We ran BEEF-vdW on Sc12Co7B16 in P6/mmm (compare: mixture) and found that its BEEF-vdW formation energy is -0.593 eV per atom, its BEEF-vdW ensemble standard deviation of the formation energy is 0.077 eV per atom, its uncertainty in the energy above the competing-phase mixture is 10 meV per atom and its share of ensemble functionals that energetically favor it over the mixture of competing phases is 0.00 %.